We ran r²SCAN on the Al_Ru-N_i pair in Ru (ruthenium metal) in P63/mmc (3.36 Å pair in a 96-site cell, 3 host atoms common to both first shells, N–Ru coordination number 6) and found that its change in the relaxation volume on pairing is -0.3 Å³, its largest displacement of a host atom is 0.12 Å, its Bader charge of Al is 2.01 e, its shortest Al-Ru distance is 2.63 Å, its displacement of Al off the lattice site is 0.06 Å and its Bader charge of N is -1.09 e. We ran r²SCAN on the Mn-O pair (Mn on Mo's site and interstitial O) in Mo in Im-3m (108-site supercell, 3.24 Å apart, sharing 2 host neighbours, O beside 4 Mo) and found that its change in the relaxation volume on pairing is 0.7 Å³, its largest displacement of a host atom is 0.33 Å, its Bader charge of Mn is 0.25 e, its shortest Mn-Mo distance is 2.72 Å, its displacement of Mn off the lattice site is 0.05 Å and its Bader charge of O is -1.25 e. We ran r²SCAN on the Cl-O complex (substitutional Cl and off-center substitutional O on two Ni sites) in NiAl (nickel monoaluminide) in Pm-3m (CsCl-type, supercell with 108 lattice sites, 5.27 Å apart after relaxation, sites 4.96 Å apart in the perfect lattice, no host neighbours in common, O next to 4 Al and 1 Ni atoms) and found that its change in the relaxation volume on pairing is 0.0 Å³, its largest displacement of a host atom is 0.32 Å, its Bader charge of Cl is -1.19 e, its shortest Cl-Al distance is 2.40 Å, its displacement of Cl off the lattice site is 0.40 Å and its Bader charge of O is -1.71 e. When the Cu-O complex (substitutional Cu and off-center substitutional O on two Ir sites) in Ir (iridium) in Fm-3m (108-site supercell, pair separation 1.92 Å, lattice-site separation 2.72 Å, 2 common host neighbors, O coordinated by 2 Ir) is calculated with r²SCAN, the change in the relaxation volume on pairing is 0.1 Å³, the largest displacement of a host atom is 0.11 Å, the Bader charge of Cu is 0.52 e, the shortest Cu-Ir distance is 2.62 Å, the displacement of Cu off the lattice site is 0.15 Å and the Bader charge of O is -0.83 e.